First-principles data

Within PBEsol, the (010) surface plane of V2HfTa2C5 in Imm2 (8.8 Å thick film) (remark: doubtful: it includes the strain energy of another functional's geometry) is found to have an E_surf of 1.62 J m⁻².

The (110) surface plane of Ta2V in I4/mmm (11.2 Å thick film) was studied in PBEsol, where its average nearest-neighbor distance ⟨d_NN⟩ equals 2.625 Å, its slab thickness d between the centres of the outermost atoms equals 8.791 Å and its minimum distance between any two atoms equals 2.596 Å.